1. rhombohedral scandium bromide (space group R-3): r²SCAN+D3(BJ) formation energy -2.18 eV per atom; vs experiment: formation enthalpy = -743.1 kJ/mol (298 K)
2. tetragonal ScPtLi2 (space group P4/mmm), pressurized to 10 GPa: DFT (PBEsol) density of states within about 0.2 eV of the Fermi level 0.553 states/eV per atom, mean Fermi velocity 4.346 10⁵ m/s
3. rhombohedral Mg2In2O5 (space group R3m), ε_[0001] = -1.5%, uniaxial: r2SCAN meta-GGA lowest optical phonon at the zone centre (negative if imaginary) 67.08 cm⁻¹, mean electronic relative permittivity 3.667, long-wavelength refractive index (mean over directions) 1.915, birefringence (extraordinary less ordinary index) -0.064
4. MgTaIr2 (space group Fm-3m): TASK density of states within about 0.2 eV of the Fermi level 0.807 states/eV per atom, mean Fermi velocity 3.757 10⁵ m/s